Simulation summary

intermediate of the gas-phase reaction Ru(C2H5)Cp(CO)2 + Si(NH2)4 → Ru(NH2)Cp(CO)2 + Si(NH2)3(CH2CH3), singlet, with both the old and the new bonds, off the path; second reactant: a molecular model of an amino group; surface modeled: silicon nitride by ωB97M-V//ωB97X-D3(BJ) (remark: not checked against measurements) => H$_{rel}$ (298 K, separated reactants as zero) 151.9 kJ mol⁻¹
product complex for the gas-phase ligand-exchange reaction MoF$_5$ + Al(CH$_3$)$_2$Cl → MoClF$_4$ + Al(CH$_3$)$_2$F, multiplicity = 2 by PW6B95-D3(BJ)//ωB97X-D3(BJ) (ωB97X-V for some structures) (remark: not checked against measurements) => H$_{rel}$ (298 K, separated reactants as zero) -173.6 kJ mol⁻¹